DFT results

ZrNb2Mo2, (001)-cut slab, ~9 Å thick, indexed on the ordered crystal's axes, outermost Mo replaced by Cr by DFT-HSE06 (remark: doubtful) → work function 4.03 eV
CaIn2Ir4Sn4, (001)-cut slab, ~14 Å thick, indexed on the ordered crystal's axes, outermost Sn replaced by Si by DFT-HSE06 → work function 4.88 eV
YTi2Ir2, (100)-cut slab, ~8 Å thick, indexed on the ordered crystal's axes, outermost Ir replaced by Co by DFT-r2SCAN → work function 3.31 eV
monoclinic TaSn2S4Se2 [Cm], 2D sheet, 2L by rVV10 (remark: doubtful) → work function 5.51 eV